Calculations on CaTiO3 in R-3 with HSE yield an ε_∞ of 4.05, a lowest optical phonon frequency at Γ of 188 cm⁻¹, a maximum phonon frequency ω_max at Γ (with NAC) of 782 cm⁻¹, a static birefringence of 1.10 and a lowest polar phonon frequency of 225 cm⁻¹. As measured, CaTiO3 (Pnma) has an electronic permittivity of 6 (square of refractive index). With HSE, we obtain for BaZnF4 in Cmc21 a calculated smallest valence-to-conduction band separation at the same k-point of 7.14 eV. Calculations on Cl2NbS2 in C2/m, monoclinic with HSE yield a calculated smallest valence-to-conduction band separation at the same k-point of 2.31 eV. With r2SCAN, averaged at 300 K, we obtain for AsO8PSb2 in P-1, triclinic a mean hole effective mass m_h* of 1.19 m_0. Calculations on AgLaMo2O8 in I-4, tetragonal with HSE yield a calculated smallest valence-to-conduction band separation at the same k-point of 4.07 eV. With r²SCAN, we obtain for CaH5La in R3m, rhombohedral a heat of formation of -0.66 eV/atom. With r²SCAN, we obtain for KNaO3Pb2 in R32, rhombohedral an average volume per atom of 20.3 Å³/atom. With r2SCAN+rVV10, from the Fermi surface, we obtain for AuNZr3 in I4/mcm, tetragonal a mean plasma energy ħω_p of 2.78 eV.